Computed values

formula, space group, theory, remark, density of states within about 0.4 eV of the Fermi energy [states/eV per atom], spin polarization near EF [%], maximum site-projected spin moment [μB]
Sr2FePbO6, P21/c, PBEsol, not the ground state, 0.279, -46.35, 2.454